DFT results

Formula & Space group & Method & Remark & Formation energy [eV/atom] \\
\hline
La2CuAu & Amm2 & revTPSS & doubtful: it includes the strain energy of another functional's geometry & -0.39 \\
BaMg$_3$O$_5$Sr & #44 & r²SCAN & - & -2.76 \\
AlIn$_2$Sb$_3$ & #156 & SG4 & - & 0.00 \\
In3AlP3As & Cm & MACE-MPA-0 (machine-learned potential) & - & -0.31 \\
AlRhRuTi & #99 & r²SCAN & - & -1.00 \\
Cd$_2$MgTe$_4$Zn & #160 & SevenNet-l3i5+D3(BJ) (machine-learned potential) & - & -0.47 \\
AlSSbSi & #156 & MACE-MPA-0+D3(BJ) (machine-learned potential) & - & -0.32 \\
Au$_3$Ni & #123 & PET-OMat-S (machine-learned potential) & - & 0.03 \\
Al$_3$As$_5$Ga$_2$ & #160 & MACE-MPA-0 (machine-learned potential) & - & -0.43 \\
NRbS$_3$ & #160 & GGA-PBEsol & - & -0.04 \\
Ag$_3$Si$_2$ & #166 & r²SCAN & - & 0.34 \\
RhW$_3$ & #221 & HSE & doubtful: it includes the strain energy of another functional's geometry & 0.20 \\
Au$_4$BiIn$_2$Sb & #69 & GGA-PBEsol & - & -0.08 \\
C$_4$Si$_3$Ta & #160 & RPA@r2SCAN & - & -0.10 \\
GaS$_4$Sb$_3$Te$_2$ & #8 & PBEsol+D3(BJ) & doubtful: it includes the strain energy of another functional's geometry & -0.07 \\
AuIn$_4$Sb$_5$ & #82 & BEEF-vdW & - & -0.02 \\